Simulation summary

Calculations on C8O4Te2 (Pnnm, No. 58) (+3% biaxial strain in the (001) plane, other dimensions held) with HSE06+D3 yield a mean nearest-neighbour distance of 1.378 Å, a smallest first-neighbour distance of carbon of 1.204 Å and a first-shell C bond distance (max.) of 1.491 Å.